Computed values

| compound | symmetry | functional | remark | result |
|---|---|---|---|---|
| Ti4C2SnP | P-6m2 | r²SCAN-L | - | average DOS within approximately ±0.2 eV of the Fermi level 0.353 states/eV per atom |
| Pt5Al3 | Cmmm | GGA-PBEsol | - | bulk modulus 227 GPa |
| Al2Ge | P-3m1 | rVV10 | without LO-TO splitting | highest optical phonon frequency at Γ 208 cm-1 |
| TaHfCN | R3m | r²SCAN | - | mass density 14.00 g/cm³; average nearest-neighbour interatomic distance 2.228 Å; lattice constant a 3.179 Å; lattice parameter c 15.68 Å; mean Hf-site bond distance (CN = 6) 2.273 Å |